Simulation summary

Q: What does PET-OMat-S (machine-learned potential) give for zinc-blende SZn (F-43m)?
A: The total energy with respect to the P63mc structure is -0.81 meV/atom.

Task: estimate the PBE+D3(BJ) result for Zn2SSe (P-4m2).
Answer: total energy with respect to the P63mc structure -5.14 meV/atom

Q: What does PET-OMAD-S (machine-learned potential) give for WC-type MoN (P-6m2)?
A: The total energy with respect to the P63mc structure is 98.59 meV/atom.

Task: estimate the revPBE+D3(BJ) result for wurtzite CdS (P63mc) (started as wurtzite) (remark: doubtful: it includes the strain energy of another functional's geometry).
Answer: total energy with respect to the P63mc structure -1.09 meV/atom

Task: estimate the r2SCAN result for NW (P6$_3$/mmc) (remark: doubtful: it includes the strain energy of another functional's geometry).
Answer: total energy with respect to the P63mc structure -8.67 meV/atom

Q: What does r2SCAN give for 3C-SiC (F-43m) (remark: doubtful: it includes the strain energy of another functional's geometry)?
A: The total energy with respect to the P63mc structure is 0.21 meV/atom.

Q: What does PET-MAD-S 1.6 (machine-learned potential) give for GaSe (F-43m) (remark: doubtful: it includes the strain energy of another functional's geometry)?
A: The total energy with respect to the P63mc structure is 496.6 meV/atom.

Q: What does r2SCAN give for S$_2$Sn (Fd-3m) (remark: doubtful: it includes the strain energy of another functional's geometry)?
A: The total energy with respect to the P63mc structure is -2.89 meV/atom.